- In₄SeS₃ in #8, under biaxial strain of +0.5% in the (100) plane: r²SCAN50 calculated band gap 3.58 eV
- In₃GaAl₂N₆ in #156: DFT-r2SCAN (remark: without LO-TO splitting) top optical phonon 805 cm⁻¹
- Hf₂TiN in #71: DFT-HSE06 calculated band gap 0.00 eV
- RbLi2BiBr6 in R-3: AM05 hole mass (harmonic mean over directions) 1.874 m_e
- TiTaNbMo₃ in #35: DFT-PBEsol bulk modulus 218 GPa
- LaNiGa3 in I4mm: AM05 (remark: doubtful: it includes the strain energy of another functional's geometry) energy of formation -0.65 eV per atom
- MgCd₂CuO₄ in #160: DFT-HSE06 (remark: doubtful: it includes the strain energy of another functional's geometry) energy of formation -1.23 eV per atom
- HfSb₂ (hafnium diantimonide) in #140: DFT-r2SCAN lowest optical phonon at the zone centre (negative if imaginary) 55.35 cm⁻¹
- LaAgSi in #119: r²SCAN+D4 (remark: doubtful: it includes the strain energy of another functional's geometry) energy of formation -0.56 eV per atom
- CaYSe₂ in #123: DFT-HSE06 density of states within about 0.2 eV of the Fermi level 0.242 states/eV per atom, mean Fermi velocity 9.779 10⁵ m/s
- In₄N₂PSb in #156: DFT-HSE06 calculated band gap 0.00 eV
- CdGa₂Te₄ (cadmium gallium telluride) in #111: DFT-PBEsol lowest optical phonon at the zone centre (negative if imaginary) 44.08 cm⁻¹
- Ta₂WMo₂ in #107: DFT-HSE06 (remark: doubtful: it includes the strain energy of another functional's geometry) energy of formation -0.19 eV per atom
- Mn2NiPt9 in P-3m1, +2.4% biaxial strain in the (0001) plane: AM05 net moment 0.79 μB per atom
- Sr₃LaFe₄C₄ in #107: DFT-r2SCAN elastic constant C33 89.14 GPa, elastic constant C44 6.21 GPa, Poisson's ratio (Hill average) 0.300
- Mg₂AlGa₃O₈ in #166: DFT-r2SCAN mean electron mass 0.32 electron masses